DFT results

Compound, Space group, Theory, Result
Hf2CuAuGa2, P3m1, DFT (r2SCAN), second-order elastic constant C11 255 GPa; second-order elastic constant C12 116 GPa; second-order elastic constant C13 86.2 GPa; second-order elastic constant C33 201 GPa; second-order elastic constant C44 91.2 GPa; second-order elastic constant C14 11.7 GPa
BaZr(BO3)2, R-3, DFT (r2SCAN), second-order elastic constant C11 242 GPa; second-order elastic constant C12 74.6 GPa; second-order elastic constant C13 68.4 GPa; second-order elastic constant C33 87.7 GPa; second-order elastic constant C44 24.3 GPa; second-order elastic constant C14 11.3 GPa
Ca2LaGa6, P6/mmm, DFT (r2SCAN), second-order elastic constant C11 152 GPa; second-order elastic constant C12 36.6 GPa; second-order elastic constant C13 19.6 GPa; second-order elastic constant C33 95.2 GPa; second-order elastic constant C44 35.9 GPa
Cs3SbBr6, P4_2/m, r2SCAN+rVV10, second-order elastic constant C16 -1.8 GPa
Hf2ZnSb3, P-4m2, DFT (r2SCAN), second-order elastic constant C11 161 GPa; second-order elastic constant C12 64.0 GPa; second-order elastic constant C13 62.8 GPa; second-order elastic constant C33 177 GPa; second-order elastic constant C44 44.9 GPa; second-order elastic constant C66 91.7 GPa
Hf2TiNi2Rh2As4, Pm, DFT (r2SCAN), second-order elastic constant C44 76.7 GPa; second-order elastic constant C55 66.1 GPa; second-order elastic constant C66 69.2 GPa; second-order elastic constant C15 -15.3 GPa; second-order elastic constant C25 1.0 GPa; second-order elastic constant C35 -12.5 GPa
Ca2Co2Ge2C, C2/m, DFT (r2SCAN), second-order elastic constant C44 66.5 GPa; second-order elastic constant C55 44.1 GPa; second-order elastic constant C66 47.1 GPa; second-order elastic constant C15 2.6 GPa; second-order elastic constant C25 5.7 GPa; second-order elastic constant C35 -18.5 GPa
PdB2S4O16, P-1, r2SCAN+rVV10, second-order elastic constant C11 32.0 GPa; second-order elastic constant C12 10.0 GPa; second-order elastic constant C13 17.3 GPa; second-order elastic constant C22 91.9 GPa; second-order elastic constant C23 35.6 GPa; second-order elastic constant C33 69.2 GPa
TaFeCoPt, Pmmm, DFT (r2SCAN), second-order elastic constant C44 152 GPa; second-order elastic constant C55 183 GPa; second-order elastic constant C66 165 GPa
C14H11N2O11Tb, P-1, r2SCAN+rVV10, second-order elastic constant C11 117 GPa; second-order elastic constant C12 17.1 GPa; second-order elastic constant C13 24.7 GPa; second-order elastic constant C22 46.7 GPa; second-order elastic constant C23 16.0 GPa; second-order elastic constant C33 36.0 GPa
Y3GaN, Pm-3m, DFT (r2SCAN), second-order elastic constant C11 202 GPa; second-order elastic constant C12 41.1 GPa; second-order elastic constant C44 65.9 GPa
La4Ni2Ag3, P2/m, DFT (r2SCAN), second-order elastic constant C46 -3.1 GPa